At the r2SCAN level, Te replacing O in baddeleyite-type HfO2 (at the O site with 3 Hf neighbors (average distance 2.08 Å), spin moment 0 μB in the +2 charge state and 1 μB in the +1 charge state) (remark: it has rearranged away from the named sites; one charge is never the lowest (negative U); from an extrapolated curve; such barriers missed their lab check, and real ones can be far lower) shows a classical electron-capture energy barrier from the crossing of the configuration-coordinate curves, initial charge +2 of 0.09 eV.